Computed values

Crystal; Symmetry; Theory; CIELAB lightness L*; Colour parameter a*; b* value; CIE 1976 a,b chroma
MgNbPd₂; P4/mmm; r2SCAN; 82; -1; 13; 13
Y₂Ag₃Au₂; Cmmm; r2SCAN; 81; -2; 6; 6
Ti₂CuAs₃; P-4m2; r2SCAN; 74; 4; -5; 6
CoGa3; Pnma; r2SCAN; 76; 1; -1; 2
YZn₃Ga₂; Immm; r2SCAN; 84; 0.00; 0.00; 0.00
Eu₂UF₈; I4/mmm; r2SCAN+U; 30; -2; 1; 2
Zr6AlC4; Cmcm; r2SCAN; 73; -3; 0.00; 3
Ba2SrMg2In2; R-3m; r2SCAN; 79; 0.00; 4; 4